DFT results

[transition-state theory on ωB97M-V//r²SCAN+rVV10] a-Al2O3 with a surface OH coverage of 7.2 per nm², reaction O-[C3H9Si]* + GaMe3 → O-GaMe2* + [C3H9Si]Me (GaMe3 = trimethylgallium) at a full inhibitor layer of (dimethylamino)trimethylsilane (bound by SiMe3(NMe2) + H* → SiC3H9* + C2H7N; 2.7 per nm²), less one molecule per cell,, 1.11 nm² supercell, gas pressure 10 Pa (remark: not checked against measurements; an unconfirmed saddle; one patch of a glass that a learned potential made; the slab has a lower form; with estimated vibrations): log10 of the net rate per site in s⁻¹, ignoring competing reactions (150 °C) = -15.2, log10 of the net rate per site in s⁻¹, ignoring competing reactions (250 °C) = -12.6, log10 of the net rate per site in s⁻¹, ignoring competing reactions (350 °C) = -11.0